First-principles data

orthorhombic As1 S4 Sc5 (No. 71) | r2SCAN meta-GGA | 300 K resistivity of 8-nm-wide square nanowires from r2SCAN, corrected for spin-orbit interaction where applicable: 42.0 μΩ·cm | Drude relaxation time at 300 K (r2SCAN, with any spin-orbit correction): 5.0 fs | r2SCAN Ziman electron-phonon resistivity at 77 K, SOC-corrected where applicable: 5.09 μΩ·cm | ω_p (r2SCAN + SOC correction, if any): 5.43 eV | relative temperature coefficient of the electron-phonon resistivity, d(ln ρ)/dT, at 300 K: 0.364 % per K | maximum-to-minimum directional resistivity ratio from r2SCAN with any spin-orbit coupling correction: 1.08
Nb2BS MAX phase | r2SCAN meta-GGA | 300 K resistivity of 8-nm-wide square nanowires from r2SCAN, corrected for spin-orbit interaction where applicable: 30.6 μΩ·cm | Drude relaxation time at 300 K (r2SCAN, with any spin-orbit correction): 10.5 fs | r2SCAN Ziman electron-phonon resistivity at 77 K, SOC-corrected where applicable: 2.07 μΩ·cm | ω_p (r2SCAN + SOC correction, if any): 4.95 eV | r2SCAN phonon-limited temperature coefficient of resistivity α at 300 K with any correction for spin-orbit coupling: 0.401 % per K | maximum-to-minimum directional resistivity ratio from r2SCAN with any spin-orbit coupling correction: 1.43
monoclinic S2 Sc5 Se5 (No. 12) | r2SCAN meta-GGA | 300 K resistivity of 8-nm-wide square nanowires from r2SCAN, corrected for spin-orbit interaction where applicable: 75.2 μΩ·cm | Drude relaxation time at 300 K (r2SCAN, with any spin-orbit correction): 13.9 fs | r2SCAN Ziman electron-phonon resistivity at 77 K, SOC-corrected where applicable: 12.18 μΩ·cm | ω_p (r2SCAN + SOC correction, if any): 1.90 eV | r2SCAN phonon-limited temperature coefficient of resistivity α at 300 K with any correction for spin-orbit coupling: 0.377 % per K | maximum-to-minimum directional resistivity ratio from r2SCAN with any spin-orbit coupling correction: 6.75
monoclinic praseodymium nickel nitride (Pr6Ni2N) (No. 14) | r2SCAN meta-GGA | 300 K resistivity of 8-nm-wide square nanowires from r2SCAN, corrected for spin-orbit interaction where applicable: 246.2 μΩ·cm | Drude relaxation time at 300 K (r2SCAN, with any spin-orbit correction): 6.4 fs | r2SCAN Ziman electron-phonon resistivity at 77 K, SOC-corrected where applicable: 53.16 μΩ·cm | ω_p (r2SCAN + SOC correction, if any): 1.75 eV | relative temperature coefficient of the electron-phonon resistivity, d(ln ρ)/dT, at 300 K: 0.345 % per K | maximum-to-minimum directional resistivity ratio from r2SCAN with any spin-orbit coupling correction: 1.49
orthorhombic strontium palladium arsenide (Sr3Pd4As4) (No. 71) | r2SCAN meta-GGA | 300 K resistivity of 8-nm-wide square nanowires from r2SCAN, corrected for spin-orbit interaction where applicable: 77.7 μΩ·cm | Drude relaxation time at 300 K (r2SCAN, with any spin-orbit correction): 4.9 fs | r2SCAN Ziman electron-phonon resistivity at 77 K, SOC-corrected where applicable: 17.86 μΩ·cm | ω_p (r2SCAN + SOC correction, if any): 3.43 eV | r2SCAN phonon-limited temperature coefficient of resistivity α at 300 K with any correction for spin-orbit coupling: 0.344 % per K | maximum-to-minimum directional resistivity ratio from r2SCAN with any spin-orbit coupling correction: 1.63
hexagonal lanthanum rhodium silicide (LaRh6Si4) (No. 187) | r2SCAN meta-GGA | 300 K resistivity of 8-nm-wide square nanowires from r2SCAN, corrected for spin-orbit interaction where applicable: 37.8 μΩ·cm | Drude relaxation time at 300 K (r2SCAN, with any spin-orbit correction): 19.3 fs | r2SCAN Ziman electron-phonon resistivity at 77 K, SOC-corrected where applicable: 2.68 μΩ·cm | ω_p (r2SCAN + SOC correction, if any): 3.43 eV | r2SCAN phonon-limited temperature coefficient of resistivity α at 300 K with any correction for spin-orbit coupling: 0.383 % per K | maximum-to-minimum directional resistivity ratio from r2SCAN with any spin-orbit coupling correction: 1.24
tetragonal intermetallic V3Rh2 (No. 139) | r2SCAN meta-GGA | 300 K resistivity of 8-nm-wide square nanowires from r2SCAN, corrected for spin-orbit interaction where applicable: 46.1 μΩ·cm | Drude relaxation time at 300 K (r2SCAN, with any spin-orbit correction): 5.8 fs | Ziman resistivity ρ_e-ph at T = 77 K: 6.84 μΩ·cm | ω_p (r2SCAN + SOC correction, if any): 4.25 eV | r2SCAN phonon-limited temperature coefficient of resistivity α at 300 K with any correction for spin-orbit coupling: 0.371 % per K | maximum-to-minimum directional resistivity ratio from r2SCAN with any spin-orbit coupling correction: 2.08
hexagonal intermetallic YMgAg (No. 189) | r2SCAN meta-GGA | 300 K resistivity of 8-nm-wide square nanowires from r2SCAN, corrected for spin-orbit interaction where applicable: 28.0 μΩ·cm | Drude relaxation time at 300 K (r2SCAN, with any spin-orbit correction): 9.7 fs | Ziman resistivity ρ_e-ph at T = 77 K: 6.59 μΩ·cm | ω_p (r2SCAN + SOC correction, if any): 3.85 eV | r2SCAN phonon-limited temperature coefficient of resistivity α at 300 K with any correction for spin-orbit coupling: 0.350 % per K | maximum-to-minimum directional resistivity ratio from r2SCAN with any spin-orbit coupling correction: 1.97
trigonal zirconium nitride (Zr2N) (No. 162), spin-orbit: if heavy | r2SCAN meta-GGA | 300 K resistivity of 8-nm-wide square nanowires from r2SCAN, corrected for spin-orbit interaction where applicable: 106.6 μΩ·cm
orthorhombic zirconium gallium nitride (Zr3GaN) (No. 63) | r2SCAN meta-GGA | 300 K resistivity of 8-nm-wide square nanowires from r2SCAN, corrected for spin-orbit interaction where applicable: 23.7 μΩ·cm | Drude relaxation time at 300 K (r2SCAN, with any spin-orbit correction): 9.9 fs | r2SCAN Ziman electron-phonon resistivity at 77 K, SOC-corrected where applicable: 4.40 μΩ·cm | ω_p (r2SCAN + SOC correction, if any): 3.84 eV | r2SCAN phonon-limited temperature coefficient of resistivity α at 300 K with any correction for spin-orbit coupling: 0.380 % per K | maximum-to-minimum directional resistivity ratio from r2SCAN with any spin-orbit coupling correction: 5.22
CrB-type vanadium monoboride | r2SCAN meta-GGA | 300 K resistivity of 8-nm-wide square nanowires from r2SCAN, corrected for spin-orbit interaction where applicable: 22.2 μΩ·cm | Drude relaxation time at 300 K (r2SCAN, with any spin-orbit correction): 28.2 fs | r2SCAN Ziman electron-phonon resistivity at 77 K, SOC-corrected where applicable: 0.36 μΩ·cm | ω_p (r2SCAN + SOC correction, if any): 4.15 eV | relative temperature coefficient of the electron-phonon resistivity, d(ln ρ)/dT, at 300 K: 0.494 % per K | maximum-to-minimum directional resistivity ratio from r2SCAN with any spin-orbit coupling correction: 1.52
rhombohedral aluminum titanium nitride (Al2Ti5N3) (No. 166) | r2SCAN meta-GGA | 300 K resistivity of 8-nm-wide square nanowires from r2SCAN, corrected for spin-orbit interaction where applicable: 51.7 μΩ·cm | Drude relaxation time at 300 K (r2SCAN, with any spin-orbit correction): 13.3 fs | r2SCAN Ziman electron-phonon resistivity at 77 K, SOC-corrected where applicable: 2.35 μΩ·cm | ω_p (r2SCAN + SOC correction, if any): 2.93 eV | relative temperature coefficient of the electron-phonon resistivity, d(ln ρ)/dT, at 300 K: 0.467 % per K | maximum-to-minimum directional resistivity ratio from r2SCAN with any spin-orbit coupling correction: 2.04
trigonal N2 S1 Sc3 (No. 164), spin-orbit: if heavy | r2SCAN meta-GGA | 300 K resistivity of 8-nm-wide square nanowires from r2SCAN, corrected for spin-orbit interaction where applicable: 26.3 μΩ·cm
hexagonal Ge1 N2 Ti3 (No. 194) | r2SCAN meta-GGA | 300 K resistivity of 8-nm-wide square nanowires from r2SCAN, corrected for spin-orbit interaction where applicable: 56.4 μΩ·cm | Drude relaxation time at 300 K (r2SCAN, with any spin-orbit correction): 8.7 fs | r2SCAN Ziman electron-phonon resistivity at 77 K, SOC-corrected where applicable: 3.51 μΩ·cm | ħω_p (r²SCAN): 3.62 eV | r2SCAN phonon-limited temperature coefficient of resistivity α at 300 K with any correction for spin-orbit coupling: 0.437 % per K | maximum-to-minimum directional resistivity ratio from r2SCAN with any spin-orbit coupling correction: 1.16
Nb3P (Pm-3n) | r2SCAN meta-GGA | 300 K resistivity of 8-nm-wide square nanowires from r2SCAN, corrected for spin-orbit interaction where applicable: 86.3 μΩ·cm | Drude relaxation time at 300 K (r2SCAN, with any spin-orbit correction): 10.8 fs | r2SCAN Ziman electron-phonon resistivity at 77 K, SOC-corrected where applicable: 7.33 μΩ·cm | ω_p (r2SCAN + SOC correction, if any): 2.72 eV | r2SCAN phonon-limited temperature coefficient of resistivity α at 300 K with any correction for spin-orbit coupling: 0.376 % per K | maximum-to-minimum directional resistivity ratio from r2SCAN with any spin-orbit coupling correction: 1.00
monoclinic C3 N2 Ti8 (No. 12) | r2SCAN meta-GGA | 300 K resistivity of 8-nm-wide square nanowires from r2SCAN, corrected for spin-orbit interaction where applicable: 40.3 μΩ·cm | Drude relaxation time at 300 K (r2SCAN, with any spin-orbit correction): 18.4 fs | Ziman resistivity ρ_e-ph at T = 77 K: 2.17 μΩ·cm | ω_p (r2SCAN + SOC correction, if any): 2.70 eV | r2SCAN phonon-limited temperature coefficient of resistivity α at 300 K with any correction for spin-orbit coupling: 0.456 % per K | maximum-to-minimum directional resistivity ratio from r2SCAN with any spin-orbit coupling correction: 2.42
orthorhombic intermetallic Y2Ni2In (No. 65) | r2SCAN meta-GGA | 300 K resistivity of 8-nm-wide square nanowires from r2SCAN, corrected for spin-orbit interaction where applicable: 17.4 μΩ·cm | Drude relaxation time at 300 K (r2SCAN, with any spin-orbit correction): 14.7 fs | r2SCAN Ziman electron-phonon resistivity at 77 K, SOC-corrected where applicable: 3.16 μΩ·cm | ω_p (r2SCAN + SOC correction, if any): 4.36 eV | r2SCAN phonon-limited temperature coefficient of resistivity α at 300 K with any correction for spin-orbit coupling: 0.353 % per K | maximum-to-minimum directional resistivity ratio from r2SCAN with any spin-orbit coupling correction: 3.53
LaRuGe (P4/nmm) | r2SCAN meta-GGA | 300 K resistivity of 8-nm-wide square nanowires from r2SCAN, corrected for spin-orbit interaction where applicable: 64.7 μΩ·cm | Drude relaxation time at 300 K (r2SCAN, with any spin-orbit correction): 6.8 fs | r2SCAN Ziman electron-phonon resistivity at 77 K, SOC-corrected where applicable: 13.00 μΩ·cm | ω_p (r2SCAN + SOC correction, if any): 3.24 eV | r2SCAN phonon-limited temperature coefficient of resistivity α at 300 K with any correction for spin-orbit coupling: 0.351 % per K | ratio of the largest to the smallest principal resistivity: 1.44
tetragonal yttrium zirconium nitride (Y4ZrN5) (No. 87) | r2SCAN meta-GGA | 300 K resistivity of 8-nm-wide square nanowires from r2SCAN, corrected for spin-orbit interaction where applicable: 42.8 μΩ·cm | Drude relaxation time at 300 K (r2SCAN, with any spin-orbit correction): 13.0 fs | r2SCAN Ziman electron-phonon resistivity at 77 K, SOC-corrected where applicable: 1.58 μΩ·cm | ω_p (r2SCAN + SOC correction, if any): 4.04 eV | r2SCAN phonon-limited temperature coefficient of resistivity α at 300 K with any correction for spin-orbit coupling: 0.461 % per K | maximum-to-minimum directional resistivity ratio from r2SCAN with any spin-orbit coupling correction: 1.06
MAX-phase Ti2GeC | r2SCAN meta-GGA | 300 K resistivity of 8-nm-wide square nanowires from r2SCAN, corrected for spin-orbit interaction where applicable: 27.7 μΩ·cm | Drude relaxation time at 300 K (r2SCAN, with any spin-orbit correction): 12.1 fs | r2SCAN Ziman electron-phonon resistivity at 77 K, SOC-corrected where applicable: 2.33 μΩ·cm | ω_p (r2SCAN + SOC correction, if any): 4.69 eV | r2SCAN phonon-limited temperature coefficient of resistivity α at 300 K with any correction for spin-orbit coupling: 0.402 % per K | ratio of the largest to the smallest principal resistivity: 1.37
WC-type ruthenium monoboride | r2SCAN meta-GGA | 300 K resistivity of 8-nm-wide square nanowires from r2SCAN, corrected for spin-orbit interaction where applicable: 11.1 μΩ·cm | Drude relaxation time at 300 K (r2SCAN, with any spin-orbit correction): 20.8 fs | Ziman resistivity ρ_e-ph at T = 77 K: 0.42 μΩ·cm | ω_p (r2SCAN + SOC correction, if any): 5.98 eV | r2SCAN phonon-limited temperature coefficient of resistivity α at 300 K with any correction for spin-orbit coupling: 0.445 % per K | maximum-to-minimum directional resistivity ratio from r2SCAN with any spin-orbit coupling correction: 3.69
ScAg2In4 (P4/mmm) | r2SCAN meta-GGA | 300 K resistivity of 8-nm-wide square nanowires from r2SCAN, corrected for spin-orbit interaction where applicable: 36.2 μΩ·cm | Drude relaxation time at 300 K (r2SCAN, with any spin-orbit correction): 11.1 fs | r2SCAN Ziman electron-phonon resistivity at 77 K, SOC-corrected where applicable: 3.44 μΩ·cm | ω_p (r2SCAN + SOC correction, if any): 5.12 eV | relative temperature coefficient of the electron-phonon resistivity, d(ln ρ)/dT, at 300 K: 0.347 % per K | maximum-to-minimum directional resistivity ratio from r2SCAN with any spin-orbit coupling correction: 1.19
trigonal silver oxide (Ag3O) (No. 162) | r2SCAN meta-GGA | 300 K resistivity of 8-nm-wide square nanowires from r2SCAN, corrected for spin-orbit interaction where applicable: 106.6 μΩ·cm | Drude relaxation time at 300 K (r2SCAN, with any spin-orbit correction): 28.2 fs | r2SCAN Ziman electron-phonon resistivity at 77 K, SOC-corrected where applicable: 8.36 μΩ·cm | ω_p (r2SCAN + SOC correction, if any): 1.76 eV | r2SCAN phonon-limited temperature coefficient of resistivity α at 300 K with any correction for spin-orbit coupling: 0.381 % per K | maximum-to-minimum directional resistivity ratio from r2SCAN with any spin-orbit coupling correction: 1.58
tetragonal scandium zirconium nitride (ScZr4N4) (No. 87) | r2SCAN meta-GGA | 300 K resistivity of 8-nm-wide square nanowires from r2SCAN, corrected for spin-orbit interaction where applicable: 38.2 μΩ·cm | Drude relaxation time at 300 K (r2SCAN, with any spin-orbit correction): 8.1 fs | r2SCAN Ziman electron-phonon resistivity at 77 K, SOC-corrected where applicable: 2.53 μΩ·cm | ω_p (r2SCAN + SOC correction, if any): 4.17 eV | relative temperature coefficient of the electron-phonon resistivity, d(ln ρ)/dT, at 300 K: 0.450 % per K | maximum-to-minimum directional resistivity ratio from r2SCAN with any spin-orbit coupling correction: 1.58